Calculated properties

Task: estimate the r2SCAN+U shifted to the HSE06 gap result for InUI$_{6}$ in No. 148.
Answer: theoretical absorption onset relative to the band gap 0.02 eV, direct optical absorption onset E$_{onset}$ at 10 μm⁻¹ 1.27 eV, α$_{direct}$ at λ = 589 nm 0.00 per μm and theoretical maximum power conversion efficiency of a 0.5 μm thick solar cell from direct absorption 23.8 %

Task: estimate the r2SCAN result for Y$_{2}$VRu$_{3}$ in No. 65.
Answer: width of the hyperbolic region 0.00 eV and average interband ε₂ between 800 and 2500 nm 35

Q: What does r2SCAN+U+rVV10 give for TlAgMnBr6 in P312?
A: The number of 6s electrons per thallium atom in filled states is 1.3, the centroid of the occupied Tl 6s PDOS (E$_{F}$ = 0) is -5.99 eV, the number of 6p electrons per thallium atom in filled states is 1.3, the number of 4d electrons per silver atom in filled states is 9.8, the centroid of the occupied Ag 4d PDOS (E$_{F}$ = 0) is -2.56 eV and the number of 3d electrons per manganese atom in filled states is 5.2.

Q: What does r2SCAN give for Hf$_{2}$TiRu$_{3}$ in No. 123?
A: The Im ε$_{inter}$ at ħω = 3 eV is 24 and the Im ε$_{inter}$ at ħω = 5 eV is 16.

Q: What does r2SCAN+U give for Tl3UF7 in Cm?
A: The number of 5f electrons per uranium atom in filled states is 2.6, the centroid of the occupied U 5f PDOS (E$_{VBM}$ = 0) is -1.11 eV, the number of 2p electrons per fluorine atom in filled states is 5.5 and the centroid of the occupied F 2p PDOS (E$_{VBM}$ = 0) is -4.67 eV.

Task: estimate the r2SCAN result for ZrTi$_{2}$Pd in No. 123.
Answer: modulus of rigidity (G) 55.3 GPa, modulus of elasticity in tension 145 GPa, lateral contraction ratio ν 0.31, mass density 6.88 g cm⁻³, bulk modulus −V(∂P/∂V) 125 GPa and universal anisotropy index A^U 0.63

Task: estimate the r2SCAN result for Mg$_{2}$(AsO$_{4}$)F in No. 9.
Answer: 11 component of the elastic stiffness tensor in Voigt notation 161 GPa, 12 component of the elastic stiffness tensor in Voigt notation 64.2 GPa, 13 component of the elastic stiffness tensor in Voigt notation 84.5 GPa, 22 component of the elastic stiffness tensor in Voigt notation 209 GPa, 23 component of the elastic stiffness tensor in Voigt notation 63.3 GPa and 33 component of the elastic stiffness tensor in Voigt notation 199 GPa

Task: estimate the r2SCAN result for TiAu$_{4}$In in No. 47.
Answer: intraband plasma frequency 4.27 eV, v$_{F}$,rms 5.30 ×10⁵ m/s, electrical resistivity times electron MFP 16.4 ×10⁻¹⁶ Ω m², minimum plasma frequency 2.76 eV, largest principal value of ω$_{p}$ 4.90 eV and ρ$_{0λ}$ along the best axis 12.6 ×10⁻¹⁶ Ω m²

Q: What does r2SCAN+rVV10 give for GaCl3 in C2/m?
A: The electric field gradient V$_{zz}$ at Ga is -10.7 ×10²¹ V/m², the (V$_{xx}$ − V$_{yy}$)/V$_{zz}$ at the Ga site is 0.83, the Ga quadrupolar coupling constant C$_{Q}$ (absolute value) is 44.2 MHz and the highest Ga NQR frequency is 24.5 MHz.

Task: estimate the r2SCAN+U+rVV10 result for Na$_{3}$VCl$_{6}$ in No. 5.
Answer: Weiss temperature θ$_{W}$ -0.56 K

Task: estimate the r2SCAN result for Ba$_{3}$Cu$_{3}$Zn$_{8}$ in No. 71.
Answer: Im ε$_{inter}$ at ħω = 3 eV 10 and Im ε$_{inter}$ at ħω = 5 eV 4.5

Q: What does r2SCAN give for BaIrPdIn$_{2}$ in No. 129?
A: The average net Bader charge per Ba atom is 1.30 e, the average net Bader charge per Ir atom is -1.37 e, the average net Bader charge per Pd atom is -0.75 e and the average net Bader charge per In atom is 0.41 e.

Q: What does r2SCAN give for LaCu2As2 in P4/nmm?
A: The minimum Cu–As interatomic distance is 2.39 angstrom and the minimum La–As interatomic distance is 3.24 angstrom.

Task: estimate the r2SCAN+rVV10 result for CsZrPS$_{5}$ in No. 2.
Answer: minimum P–S interatomic distance 1.97 angstrom, minimum Zr–S interatomic distance 2.45 angstrom and minimum Cs–S interatomic distance 3.49 angstrom

Q: What does r2SCAN shifted to the HSE06 gap give for LiLu(CN2)2 in Pbcn?
A: The n$_{a}$(589 nm) is 2.44, the index of refraction along b at a wavelength of 589 nm is 1.73 and the refractive index for 589 nm light polarised parallel to the c-axis is 1.74.

Task: estimate the r2SCAN+rVV10 result for K$_{2}$NpPuSe$_{4}$ in No. 10.
Answer: minimum Pu–Se interatomic distance 2.94 angstrom, minimum Np–Se interatomic distance 2.95 angstrom and minimum K–Se interatomic distance 3.30 angstrom